DFT results

When the decomposition of adsorbed WOCl4 to adsorbed WCl4 and adsorbed O on silicon-terminated tetragonal WSi2(112) with 14.5 extra silicon atoms preadsorbed per square nanometer (1.24 nm² cell) is calculated with harmonic transition-state theory on rev-vdW-DF2 (remark: this method missed its lab check on clean surfaces' barriers; the surface itself rearranges; the layer rearranges into a lower form than its reference; the barrier may be too high, as the path starts above the reactants' lowest state; the saddle has no imaginary mode on a rigid slab; the search may have missed a lower arrangement of the layer; further bonds break past the saddle), the log10 of the forward rate constant in s⁻¹ (200 °C) is 7.1, the log10 of the forward rate constant in s⁻¹ (300 °C) is 8.1 and the log10 of the forward rate constant in s⁻¹ (400 °C) is 8.9.
We ran harmonic transition-state theory on optB88-vdW//rev-vdW-DF2 on the dissociation of adsorbed TaI2 into adsorbed TaI and I on the C-covered, Al-terminated Al3Ta(110) surface (9.3 C nm⁻²) (1.4 nm² cell) (remark: the same calculation in rev-vdW-DF2 missed its lab check on clean surfaces' barriers; the surface itself rearranges; the layer rearranges into a lower form than its reference; a pose with a barely broken bond is lower; an adsorbed state may be short-lived; the layer has a lower arrangement that the search missed; counts from the reactant's rearranged layer; the top may be too high, as its layer is in a higher form than the reactant's; the search may have missed a lower arrangement of the layer; may include a further rebuilding of the surface) and found that its log10 of the forward rate constant in s⁻¹ (200 °C) is 6.9, its log10 of the forward rate constant in s⁻¹ (300 °C) is 7.8 and its log10 of the forward rate constant in s⁻¹ (400 °C) is 8.4.
When the splitting of surface-bound N2H4 into surface-bound NH2NH and H on the ruthenium (10-15) surface already carrying 1.8 ethylcyclopentadienyl ligands per square nanometer (1.69 nm² cell) is calculated with harmonic transition-state theory on r²SCAN+rVV10//rev-vdW-DF2 (remark: the same calculation in rev-vdW-DF2 missed its lab check on clean surfaces' barriers), the log10 of the forward rate constant in s⁻¹ (200 °C) is 8.2, the log10 of the forward rate constant in s⁻¹ (300 °C) is 9.1, the log10 of the forward rate constant in s⁻¹ (400 °C) is 9.7 and the log10 of the backward rate constant in s⁻¹ (300 °C, per site at unit coverages) is -1.2.
When the reaction Co(tmeda)Cl2* + SiH3* → Co(tmeda)Cl* + SiH3Cl* on Si-terminated CoSi2(111) (tmeda: tetramethylethylenediamine) is calculated with harmonic transition-state theory on optB88-vdW//rev-vdW-DF2 (remark: the same calculation in rev-vdW-DF2 missed its lab check on barriers; only an estimate, as no saddle converged), the log10 of the forward rate constant in s⁻¹ (200 °C, per site at unit coverages) is 7.8, the log10 of the forward rate constant in s⁻¹ (300 °C, per site at unit coverages) is 8.4 and the log10 of the forward rate constant in s⁻¹ (400 °C, per site at unit coverages) is 8.9.
When the ALD surface step CH3OH* + Cl* → CH3O* + HCl* on Rh(211) with 5.6 nm⁻² of preadsorbed Cl (1.07 nm² cell) is calculated with harmonic transition-state theory on r²SCAN+rVV10//rev-vdW-DF2 (remark: the same calculation in rev-vdW-DF2 missed its lab check on clean surfaces' barriers; the slab's lower magnetic state isn't used), the log10 of the forward rate constant in s⁻¹ (200 °C, per site at unit coverages) is 1.1, the log10 of the forward rate constant in s⁻¹ (300 °C, per site at unit coverages) is 3.1, the log10 of the forward rate constant in s⁻¹ (400 °C, per site at unit coverages) is 4.5 and the log10 of the backward rate constant in s⁻¹ (300 °C, per site at unit coverages) is 11.3.
We ran harmonic transition-state theory on optB88-vdW//rev-vdW-DF2 on splitting of chemisorbed CH2 into adsorbed CH and a hydrogen adatom on Al-terminated Ni2Al3(10-11) (remark: the same calculation in rev-vdW-DF2 missed its lab check on barriers) and found that its log10 of the forward rate constant in s⁻¹ (200 °C) is 1.0, its log10 of the forward rate constant in s⁻¹ (300 °C) is 3.1, its log10 of the forward rate constant in s⁻¹ (400 °C) is 4.6 and its log10 of the backward rate constant in s⁻¹ (300 °C, per site at unit coverages) is -3.2.
When the reaction cyclo[C(O)CCHCHCHCH]* + O* → cyclo[C(O)CCCHCHCH]* + OH* on Ir(100) is calculated with harmonic transition-state theory on rev-vdW-DF2 (remark: this method missed its lab check on barriers; the barrier may be too low, as DFT didn't follow the whole path), the log10 of the forward rate constant in s⁻¹ (200 °C, per site at unit coverages) is 3.2, the log10 of the forward rate constant in s⁻¹ (300 °C, per site at unit coverages) is 4.9, the log10 of the forward rate constant in s⁻¹ (400 °C, per site at unit coverages) is 6.1 and the log10 of the backward rate constant in s⁻¹ (300 °C, per site at unit coverages) is 3.6.
When the RhF6* → RhF5* + F* step on a RhSi(011) surface (MnP type, b < a < c) terminated by Si and precovered with 12.6 Si atoms per nm² (1.58 nm² cell) is calculated with harmonic transition-state theory on r²SCAN+rVV10//rev-vdW-DF2 (remark: the same calculation in rev-vdW-DF2 missed its lab check on clean surfaces' barriers; the surface itself rearranges; the layer rearranges into a higher form than its reference, and a lower one may exist; an adsorbed state may be short-lived; it may split as it lands; the search may have missed a lower arrangement of the layer; no saddle was found on the path; may be too fast, as any rise to the separated fragments isn't counted; further bonds break past the saddle), the log10 of the forward rate constant in s⁻¹ (200 °C) is 12.9, the log10 of the forward rate constant in s⁻¹ (300 °C) is 13.0 and the log10 of the forward rate constant in s⁻¹ (400 °C) is 13.1.
When the surface reaction H2O* + Br* → HBr* + OH* on the Si-terminated Mo5Si3(110) surface is calculated with harmonic transition-state theory on optB88-vdW//rev-vdW-DF2 (remark: the same calculation in rev-vdW-DF2 missed its lab check on barriers; the path's real top is probably higher; only an estimate, as no saddle converged), the log10 of the forward rate constant in s⁻¹ (200 °C, per site at unit coverages) is 4.3, the log10 of the forward rate constant in s⁻¹ (300 °C, per site at unit coverages) is 5.9, the log10 of the forward rate constant in s⁻¹ (400 °C, per site at unit coverages) is 6.9 and the log10 of the backward rate constant in s⁻¹ (300 °C, per site at unit coverages) is 12.5.
When the reaction Sc(N(CH3)2)2* → Sc(N(CH3)2)* + N(CH3)2* on Sc/Si-terminated ScSi(010) (axes c < a < b) is calculated with harmonic transition-state theory on r²SCAN+rVV10//rev-vdW-DF2 (remark: the same calculation in rev-vdW-DF2 missed its lab check on barriers; the saddle has no imaginary mode on a rigid slab), the log10 of the forward rate constant in s⁻¹ (200 °C) is 0.5, the log10 of the forward rate constant in s⁻¹ (300 °C) is 2.7, the log10 of the forward rate constant in s⁻¹ (400 °C) is 4.3 and the log10 of the backward rate constant in s⁻¹ (300 °C, per site at unit coverages) is 10.7.
We ran harmonic transition-state theory on RPBE//rev-vdW-DF2 on the reaction Si2Cl6* → 2 SiCl3* on Ni/Si-terminated NiSi(111) precovered with 5.2 Cl per nm² (1.16 nm² cell) (remark: the search may have missed a lower arrangement of the layer; only an estimate, as no saddle converged; may be too fast, as any rise to the separated fragments isn't counted; the reactant is unbound in this method, so this means little) and found that its log10 of the forward rate constant in s⁻¹ (200 °C) is -29.9, its log10 of the forward rate constant in s⁻¹ (300 °C) is -22.7 and its log10 of the forward rate constant in s⁻¹ (400 °C) is -17.6.
When the reaction ZrBr4* + Si* → ZrBr3* + SiBr* on Si-terminated ZrSi2(021) (axes c < a < b) is calculated with harmonic transition-state theory on rev-vdW-DF2 (remark: this method missed its lab check on barriers; the saddle has no imaginary mode on a rigid slab), the log10 of the forward rate constant in s⁻¹ (200 °C, per site at unit coverages) is 9.3, the log10 of the forward rate constant in s⁻¹ (300 °C, per site at unit coverages) is 9.9, the log10 of the forward rate constant in s⁻¹ (400 °C, per site at unit coverages) is 10.3 and the log10 of the backward rate constant in s⁻¹ (300 °C, per site at unit coverages) is 6.1.
When the reaction Ru(C6H6)(chd)* → Ru(C6H6)* + chd* on Al/Ru-terminated RuAl(110) (chd: 1,3-cyclohexadiene) is calculated with harmonic transition-state theory on optB88-vdW//rev-vdW-DF2 (remark: the same calculation in rev-vdW-DF2 missed its lab check on barriers; the path may rise further; only an estimate, as no saddle converged), the log10 of the forward rate constant in s⁻¹ (200 °C) is -1.0, the log10 of the forward rate constant in s⁻¹ (300 °C) is 1.4, the log10 of the forward rate constant in s⁻¹ (400 °C) is 3.0, the log10 of the backward rate constant in s⁻¹ (300 °C, per site at unit coverages) is -19.8 and the log10 of the reaction probability per collision from the gas (300 °C) is -6.8.
We ran harmonic transition-state theory on r²SCAN+rVV10//rev-vdW-DF2 on Ni(CH2CHCH2)* + H* → Ni* + CH3CHCH2* on the aluminum-terminated (100) surface of NiAl (remark: the same calculation in rev-vdW-DF2 missed its lab check on barriers; a lower minimum lies just before the saddle) and found that its log10 of the forward rate constant in s⁻¹ (200 °C, per site at unit coverages) is -3.5, its log10 of the forward rate constant in s⁻¹ (300 °C, per site at unit coverages) is -0.6 and its log10 of the forward rate constant in s⁻¹ (400 °C, per site at unit coverages) is 1.4.
When the reaction Al(C2H5)Cl* → AlCl* + C2H5* on Al/Cu-terminated θ-CuAl2(101) is calculated with harmonic transition-state theory on RPBE//rev-vdW-DF2, the log10 of the forward rate constant in s⁻¹ (200 °C) is 3.2, the log10 of the forward rate constant in s⁻¹ (300 °C) is 4.8, the log10 of the forward rate constant in s⁻¹ (400 °C) is 6.0 and the log10 of the backward rate constant in s⁻¹ (300 °C, per site at unit coverages) is 4.3.
When the reaction HCl* → Cl* + H* on Si-terminated PtSi(011) (axes b < a < c) precovered with 6.3 Cl per nm² (1.58 nm² cell) is calculated with harmonic transition-state theory on r²SCAN+rVV10//rev-vdW-DF2 (remark: the same calculation in rev-vdW-DF2 missed its lab check on clean surfaces' barriers; the surface itself rearranges), the log10 of the forward rate constant in s⁻¹ (200 °C) is 4.5, the log10 of the forward rate constant in s⁻¹ (300 °C) is 5.6, the log10 of the forward rate constant in s⁻¹ (400 °C) is 6.4 and the log10 of the reaction probability per collision from the gas (300 °C, if the layer doesn't block it) is -7.0.
When the reaction Cu(CH3CH(CH2)CH3)* → Cu(CH3C(CH2)CH3)* + H* on Al/Cu-terminated η2-CuAl(001) (axes b < c < a) is calculated with harmonic transition-state theory on RPBE//rev-vdW-DF2 (remark: the barrier may be too low, as DFT didn't follow the whole path), the log10 of the forward rate constant in s⁻¹ (200 °C) is 5.5, the log10 of the forward rate constant in s⁻¹ (300 °C) is 6.9, the log10 of the forward rate constant in s⁻¹ (400 °C) is 7.8 and the log10 of the backward rate constant in s⁻¹ (300 °C, per site at unit coverages) is 8.7.
When the reaction SiCl4* → SiCl3* + Cl* on Si-terminated TaSi2(10-12) precovered with 11.8 Si per nm² (1.53 nm² cell) is calculated with harmonic transition-state theory on r²SCAN+rVV10//rev-vdW-DF2 (remark: the same calculation in rev-vdW-DF2 missed its lab check on clean surfaces' barriers; DFT didn't follow the whole path; may be too fast, as any rise to the separated fragments isn't counted), the log10 of the forward rate constant in s⁻¹ (200 °C) is 5.1, the log10 of the forward rate constant in s⁻¹ (300 °C) is 6.4, the log10 of the forward rate constant in s⁻¹ (400 °C) is 7.2 and the log10 of the reaction probability per collision from the gas (300 °C) is -5.5.
We ran harmonic transition-state theory on optB88-vdW//rev-vdW-DF2 on the dissociation of adsorbed CH3CH2I into adsorbed C2H5 and I on F-precovered Mo(110) (10.7 F atoms per nm²) (1.12 nm² cell) (remark: the same calculation in rev-vdW-DF2 missed its lab check on clean surfaces' barriers; the layer has a lower arrangement that the search missed; the layer rearranges into a higher form than its reference, and a lower one may exist; further bonds break past the saddle) and found that its log10 of the forward rate constant in s⁻¹ (200 °C) is 11.1, its log10 of the forward rate constant in s⁻¹ (300 °C) is 11.4 and its log10 of the forward rate constant in s⁻¹ (400 °C) is 11.6.
When CF4(ads) → CF3(ads) + F(ads) on the Pt(111) surface is calculated with harmonic transition-state theory on optB88-vdW//rev-vdW-DF2 (remark: the same calculation in rev-vdW-DF2 missed its lab check on barriers; the program warned about an electronic state), the log10 of the forward rate constant in s⁻¹ (200 °C) is -13.4, the log10 of the forward rate constant in s⁻¹ (300 °C) is -8.9, the log10 of the forward rate constant in s⁻¹ (400 °C) is -5.7, the log10 of the backward rate constant in s⁻¹ (300 °C, per site at unit coverages) is -5.3 and the log10 of the reaction probability per collision from the gas (300 °C) is -21.6.
When the reaction Co(Me-amd)2* + H* → Co(Me-amd)* + HMe-amd* on Co/Si-terminated CoSi(100) precovered with 10.2 H per nm² (1.56 nm² cell, HMe-amd: N,N'-dimethylacetamidine, Me-amd: N,N'-dimethylacetamidinate) is calculated with harmonic transition-state theory on r²SCAN+rVV10//rev-vdW-DF2 (remark: the same calculation in rev-vdW-DF2 missed its lab check on clean surfaces' barriers; the energy of spin polarization is rev-vdW-DF2's; a lower minimum lies just before the saddle; DFT didn't follow the whole path; the slab's lower magnetic state isn't used; may be too fast, as any rise to the separated fragments isn't counted), the log10 of the forward rate constant in s⁻¹ (200 °C, per site at unit coverages) is -0.2, the log10 of the forward rate constant in s⁻¹ (300 °C, per site at unit coverages) is 2.3 and the log10 of the forward rate constant in s⁻¹ (400 °C, per site at unit coverages) is 4.0.
We ran harmonic transition-state theory on r²SCAN+rVV10//rev-vdW-DF2 on the reaction Ni(CH2CHCH2)(Cp)* → Ni(CH2CCH2)(Cp)* + H* on Ni-terminated δ-Ni2Si(100) (axes b < a < c) precovered with 2.9 N(CH3)2 per nm² (1.05 nm² cell) (remark: the same calculation in rev-vdW-DF2 missed its lab check on clean surfaces' barriers; the layer rearranges into a higher form than its reference, and a lower one may exist; an adsorbate's ring lies on the surface, and has nearly left its metal; may be too fast, as any rise to the separated fragments isn't counted) and found that its log10 of the forward rate constant in s⁻¹ (200 °C) is 4.0, its log10 of the forward rate constant in s⁻¹ (300 °C) is 5.7 and its log10 of the forward rate constant in s⁻¹ (400 °C) is 6.9.
When the surface step Al(CH3)BrCl* → AlBrCl* + CH3* on Al-terminated ZrAl3(110) with the D0₂₃ structure is calculated with harmonic transition-state theory on optB88-vdW//rev-vdW-DF2 (remark: the same calculation in rev-vdW-DF2 missed its lab check on barriers), the log10 of the forward rate constant in s⁻¹ (200 °C) is 8.5, the log10 of the forward rate constant in s⁻¹ (300 °C) is 9.2, the log10 of the forward rate constant in s⁻¹ (400 °C) is 9.6, the log10 of the backward rate constant in s⁻¹ (300 °C, per site at unit coverages) is 11.4 and the log10 of the reaction probability per collision from the gas (300 °C) is 0.0.
We ran harmonic transition-state theory on RPBE//rev-vdW-DF2 on the reaction Hf(N(CH3)2)(Cp)* → Hf(N(CH3)2)* + (Cp)* on Si-terminated HfSi(210) (axes b < c < a) (remark: the saddle has no imaginary mode on a rigid slab; a much lower path may exist) and found that its log10 of the forward rate constant in s⁻¹ (200 °C) is -11.6, its log10 of the forward rate constant in s⁻¹ (300 °C) is -7.3, its log10 of the forward rate constant in s⁻¹ (400 °C) is -4.3 and its log10 of the backward rate constant in s⁻¹ (300 °C, per site at unit coverages) is 6.1.